Simulation summary

Formula	Case	Theory	Remark	Electronic energy of reaction [eV]	Gibbs free energy change at 200 °C for gaseous reactants and products each at 1 bar [eV]	Gibbs free energy change at 300 °C for gaseous reactants and products each at 1 bar [eV]	Gibbs free energy change at 400 °C for gaseous reactants and products each at 1 bar [eV]
Ru(CO)5 (g) + 5 O3 (g) = Ru (s) + 5 CO2 (g) + 5 O2 (g)	-	optB88-vdW//rev-vdW-DF2	this method missed its lab check, putting depositions too far uphill	-19.22	-21.33	-21.80	-22.25
MoF5(g) + 5/2 CH3CH2OH(g) → Mo(s) + 5/2 CH3CHO(g) + 5 HF(g)	-	RPBE//rev-vdW-DF2	this method missed its lab check, putting depositions too far uphill	2.60	-0.30	-0.84	-1.37
the reaction Rh(C2H4)2(acac)(g) + 19/4 O2(g) → Rh(s) + 2 C2H4(g) + 3 CO2(g) + 2 CO(g) + 7/2 H2O(g)	acac: acetylacetonate	rev-vdW-DF2	this method missed its lab check, putting depositions too far uphill	-16.97	-20.51	-21.21	-21.90